Calculated properties

Q: What does PBEsol + Landauer transport give for Cu at the grain boundary of a Σ3 (112)[1-10] symmetric tilt bicrystal of fcc Rh (occupying Rh lattice sites, 2.83 solutes per nm²) (remark: the same calculation in r2SCAN missed its lab check on pure metals' clean boundaries; may not be converged)?
A: The ΔγGB (specific resistance change from the clean GB) is 0.072 fΩ m², the specific resistance is 0.457 fΩ m², the mean electron reflectance is 51.3 % and the area-normalized Landauer conductance is 1.122 ×10¹⁵ S/m².